Computed values

the gas-phase ion-pair formation e⁻ + MoCl4(NEt2) → MoCl3(NEt2)⁺ + Cl⁻ + e⁻ / r²SCAN-D4//ωB97X-D3(BJ) (remark: not checked against measurements) / E$_{th}$ (thermochemical, 0 K) 6.13 eV
dissociative electron attachment to gas-phase BCl$_{2}$(NH$_{3}$) producing BCl$_{2}$⁻ and NH$_{3}$ / PBE0-D3(BJ)//ωB97X-D3(BJ) (remark: not checked against measurements) / E$_{th}$ (thermochemical, 0 K) 0.01 eV
the gas-phase dissociative electron attachment e⁻ + SnH2(AsH3) → SnH(AsH3)⁻ + H / B2GP-PLYP-D3(BJ)//ωB97X-D3(BJ) (remark: not checked against measurements) / E$_{th}$ (thermochemical, 0 K) 1.85 eV
gas-phase ion-pair formation e⁻ + AlCl(SMe) → Al(SMe)⁺ + Cl⁻ + e⁻ / B2GP-PLYP-D3(BJ)//ωB97X-D3(BJ) (remark: not checked against measurements) / E$_{th}$ (thermochemical, 0 K) 7.96 eV